Simulation summary

o-hafnium dioxide (Pca21, orthorhombic), N–Al complex (N_O–Al_Hf), charge +1, spin 1/2, on the O site with 3 Hf at a mean 2.10 Å, about C1 symmetry, nucleus: Hf with 6 O at 2.03 to 2.20 Å and 1 N at 2.34 Å, 2.34 Å from the atom with the most spin by PBEsol on HSE06 geometries (remark: the electron may be partly the host's own; the isotropic part lacks core polarization) => isotropic ¹⁷⁷Hf hyperfine coupling a -12.9 MHz, axial ¹⁷⁷Hf hyperfine coupling b (A∥ = a + 2b) -0.45 MHz